Calculated properties

Calculations on Mn2CrAsN (No. 121) with r²SCAN yield a shear modulus of 49.2 GPa, a Young's modulus of 124 GPa, a Poisson ratio of 0.26, a density of 6.25 g/cm³, a hydrostatic bulk modulus of 84.3 GPa and a universal anisotropy index of 0.34.